Simulation summary

The (010) surface of Al5NAs4 (space group Cm) (5.8 Å film) was studied in DFT-PBEsol, where its specific surface energy equals 0.80 J/m².